Calculated properties

Mg3Pd2Al (Fd-3m) by DFT (r2SCAN) => average volume per atom 17 Å³ per atom